orthorhombic Al<sub>3</sub>Ga<sub>2</sub>P<sub>2</sub>As<sub>3</sub> [Imm2, orthorhombic] was studied in HSE06+D3(BJ), where its computed minimum direct band gap equals 2.030 eV. A (010)-oriented surface of monoclinic SnGeSiN<sub>4</sub> [P2<sub>1</sub>/m, monoclinic] (7.9 Å thick film) was studied in PBE+D3(BJ), where its computed minimum direct band gap equals 0.272 eV. A (11-20)-oriented surface of trigonal AgSbSeTe [P3m1, trigonal] (6.4 Å thick film) was studied in HSE06@PBE, where its computed minimum direct band gap equals 0.961 eV. Within DFT (PBE), rhombohedral TaLi<sub>2</sub>SbO<sub>6</sub> [R-3, rhombohedral] is found to have a computed minimum direct band gap of 3.321 eV.